Simulation summary

Ni2Ta4N (No. 227) was studied in r2SCAN, where its 1D u_rms(Ta) at 0 K equals 0.027 Å, its 1D u_rms(Ni) at 0 K equals 0.039 Å and its 1D u_rms(N) at 0 K equals 0.048 Å. ZnCd5O6 (No. 12) was studied in r2SCAN, where its 1D u_rms(Cd) at 0 K equals 0.036 Å, its 1D u_rms(Zn) at 0 K equals 0.045 Å and its 1D u_rms(O) at 0 K equals 0.062 Å. Zn4Se3S (No. 160) was studied in r2SCAN, where its 1D u_rms(Zn) at 0 K equals 0.048 Å, its 1D u_rms(Se) at 0 K equals 0.042 Å and its 1D u_rms(S) at 0 K equals 0.050 Å. Within r2SCAN, SnLaF7 (No. 14) is found to have a 1D u_rms(La) at 0 K of 0.034 Å, a 1D u_rms(Sn) at 0 K of 0.034 Å and a 1D u_rms(F) at 0 K of 0.070 Å. cesium hexachlorouranate(IV) (No. 164) was studied in r2SCAN+U, where its 1D u_rms(Cs) at 0 K equals 0.055 Å, its 1D u_rms(U) at 0 K equals 0.038 Å and its 1D u_rms(Cl) at 0 K equals 0.072 Å. Within r2SCAN+rVV10, calcium chlorite (No. 68) is found to have a 1D u_rms(Ca) at 0 K of 0.050 Å, a 1D u_rms(Cl) at 0 K of 0.052 Å and a 1D u_rms(O) at 0 K of 0.066 Å. Ca2Ag3TaO6 (C2/m) was studied in r2SCAN, where its 1D u_rms(Ag) at 0 K equals 0.047 Å, its 1D u_rms(Ca) at 0 K equals 0.048 Å, its 1D u_rms(Ta) at 0 K equals 0.029 Å and its 1D u_rms(O) at 0 K equals 0.055 Å. Within r2SCAN, aluminum antimonate (No. 109) is found to have a 1D u_rms(Al) at 0 K of 0.043 Å, a 1D u_rms(Sb) at 0 K of 0.027 Å and a 1D u_rms(O) at 0 K of 0.050 Å. SrCo2As2O8 (No. 148) was studied in r2SCAN+U, where its 1D u_rms(Sr) at 0 K equals 0.053 Å, its 1D u_rms(Co) at 0 K equals 0.041 Å, its 1D u_rms(As) at 0 K equals 0.035 Å and its 1D u_rms(O) at 0 K equals 0.060 Å. Within r2SCAN+rVV10, Ba5In4Te4S7 (Imm2) is found to have a 1D u_rms(Ba) at 0 K of 0.042 Å, a 1D u_rms(In) at 0 K of 0.042 Å, a 1D u_rms(Te) at 0 K of 0.044 Å and a 1D u_rms(S) at 0 K of 0.056 Å. CuSb3P6O24 (No. 146) was studied in r2SCAN, where its 1D u_rms(Cu) at 0 K equals 0.037 Å, its 1D u_rms(Sb) at 0 K equals 0.029 Å, its 1D u_rms(P) at 0 K equals 0.039 Å and its 1D u_rms(O) at 0 K equals 0.059 Å. Cr4MnAgS8 (No. 216) was studied in r2SCAN, where its 1D u_rms(Ag) at 0 K equals 0.043 Å, its 1D u_rms(Mn) at 0 K equals 0.046 Å, its 1D u_rms(Cr) at 0 K equals 0.044 Å and its 1D u_rms(S) at 0 K equals 0.049 Å. D019 Fe3Sn (P63/mmc) was studied in r2SCAN, where its 1D u_rms(Fe) at 0 K equals 0.045 Å and its 1D u_rms(Sn) at 0 K equals 0.035 Å. Within r2SCAN, GaAuO2 (No. 194) is found to have a 1D u_rms(Au) at 0 K of 0.031 Å, a 1D u_rms(Ga) at 0 K of 0.036 Å and a 1D u_rms(O) at 0 K of 0.050 Å. FeMn2Sr3O9 (No. 164) was studied in r2SCAN+U, where its 1D u_rms(Sr) at 0 K equals 0.039 Å, its 1D u_rms(Mn) at 0 K equals 0.034 Å, its 1D u_rms(Fe) at 0 K equals 0.037 Å and its 1D u_rms(O) at 0 K equals 0.058 Å. Within r2SCAN+U, Ga2V2O7 (C2/c) is found to have a 1D u_rms(Ga) at 0 K of 0.039 Å, a 1D u_rms(V) at 0 K of 0.040 Å and a 1D u_rms(O) at 0 K of 0.060 Å.